| crystal | space group | theory | remark | excess enthalpy over a mechanical mixture of Fm-3m NaI and Fm-3m NaF [meV per atom] |
|---|---|---|---|---|
| Na2IF | #123 | PET-OMAD-S (machine-learned potential) | doubtful: the cell and its end members may not have kept one structure | 313.0 |
| Na4I3F | #221 | LDA | doubtful: the cell and its end members may not have kept one structure | 214.0 |